B interstitial at the Al-terminated θ-CuAl2(001)–N-terminated WC-type TaN(0001) coincidence interphase boundary, Γ = 1/1.08 atoms/nm², 3:15 interface supercell, twisted by 15°, TaN lattice strained 0.1% and -3.7% / DFT (r2SCAN) (remark: this method missed its lab check; an idealized interface, with no sites tried inside the TaN; may depend strongly on the coverage; the conductor would break within itself first; the fracture surfaces are metastable) / Rice-Wang change in the work of separation per solute atom (negative if embrittling) (solute on the CuAl2 fracture surface) -0.30 eV / change in the work of separation per area (solute on the CuAl2 fracture surface) -0.04 J/m²
Zn diffusion along the coincidence interface of Ru(0001) with O-terminated α-quartz SiO2(0001), matched at 13:4 surface cells, rotated by 13.9°, SiO2 strained by -0.9% and -0.9% / DFT (r2SCAN) (remark: this method missed its lab check; an idealized interface; metastable, as the host can rebuild around the defect) / activation energy including any defect formation (along [2-1-10]) 1.22 eV / activation energy including any defect formation (along [01-10]) 1.22 eV / activation energy in the easiest direction minus the bulk's -3.49 eV / activation energy in the easiest direction minus the bulk's, plus the segregation energy -4.83 eV